Tl2PtS2 (space group Pbam) by DFT-r2SCAN → occupied S 3p band center relative to the valence band maximum -3.66 eV
RbYTe₄ (space group P4/nbm) by r2SCAN+rVV10 → occupied Te 5p band center relative to the valence band maximum -3.03 eV
Rb₂NpSnSe₄ (space group P2/m) by r2SCAN+rVV10 → occupied Sn 5s band center relative to the valence band maximum -5.34 eV, number of electrons in occupied 5p states per Sn atom 1.7, number of electrons in occupied 4p states per Se atom 4.7, occupied Se 4p band center relative to the valence band maximum -2.39 eV
MnInBr2Cl (space group P21/m) by r2SCAN+U+rVV10 → occupied Br 4p band center relative to the valence band maximum -2.43 eV, number of electrons in occupied 3p states per Cl atom 5.5, occupied Cl 3p band center relative to the valence band maximum -2.78 eV
Ba₂SnS₄ (space group P2₁/c) by r2SCAN+rVV10 → occupied S 3p band center relative to the valence band maximum -1.61 eV
K₃GdI₆ (space group C2) by r2SCAN+rVV10 → occupied I 5p band center relative to the valence band maximum -0.89 eV
Sr₂SnBiP (space group P2₁/m) by r2SCAN+rVV10 → occupied Bi 6p band center relative to the valence band maximum -1.88 eV, number of electrons in occupied 3p states per P atom 4.6, occupied P 3p band center relative to the valence band maximum -1.93 eV
CsPb₃Br₇ (space group C2/m) by r2SCAN+rVV10 → occupied Br 4p band center relative to the valence band maximum -1.52 eV
Sr₂SnAsP (space group P2₁/m) by r2SCAN+rVV10 → occupied As 4p band center relative to the valence band maximum -2.11 eV, number of electrons in occupied 3p states per P atom 4.6, occupied P 3p band center relative to the valence band maximum -1.68 eV
Bi2MgMnS4Cl2 (space group C2/m) by DFT-r2SCAN → occupied S 3p band center relative to the valence band maximum -3.03 eV, number of electrons in occupied 3p states per Cl atom 5.7, occupied Cl 3p band center relative to the valence band maximum -3.35 eV
AgPH₂Se₄ (space group P1) by DFT-r2SCAN → occupied Se 4p band center relative to the valence band maximum -2.70 eV
CsGaI4 (space group I-4) by r2SCAN+rVV10 → occupied I 5p band center relative to the valence band maximum -1.20 eV